crystal & case & method & remark & result \\
\hline
amorphous HfO2 with 6.7 OH per nm² & reaction C5H7O2* + H2 → Hacac + H* at a full inhibitor layer of acetylacetone (enol) (bound by Hacac + OH* → C5H7O2* + H2O; 3.3 per nm²), 1.19 nm² cell, gas at 10 Pa & transition-state theory on optB88-vdW//r²SCAN+rVV10 & r2SCAN+rVV10 missed its lab check on layers' densities and losses; a lower path may exist; no saddle was found; one patch of a glass that a learned potential made; the loss may only thin the layer & lg(r$_{net}$ / s⁻¹) per site, competing pathways excluded, T = 150 °C -21.6; lg(r$_{net}$ / s⁻¹) per site, competing pathways excluded, T = 250 °C -15.7; lg(r$_{net}$ / s⁻¹) per site, competing pathways excluded, T = 350 °C -11.8; lg(r$_{net}$ / s⁻¹) per site, competing pathways excluded, T = 450 °C -9.0 \\
amorphous Al2O3 with 7.2 OH per nm² & reaction O-H* + MoCl5 → O-MoCl4* + HCl at a full inhibitor layer of butylphosphonic acid (bound by BuPO3H2 + OH* → PC4H10O3* + H2O; 5.4 per nm²), 1.11 nm² cell, gas at 10 Pa & transition-state theory on r²SCAN+rVV10 & not checked against measurements; from a constrained structure, not a true saddle; one patch of a glass that a learned potential made; the final products' energy is unknown; the reference layer relaxed to a lower form; the slab has a lower form; with estimated vibrations & lg(r$_{net}$ / s⁻¹) per site, competing pathways excluded, T = 250 °C -88.9; lg(r$_{net}$ / s⁻¹) per site, competing pathways excluded, T = 400 °C -69.6; lg(r$_{net}$ / s⁻¹) per site, competing pathways excluded, T = 550 °C -57.4 \\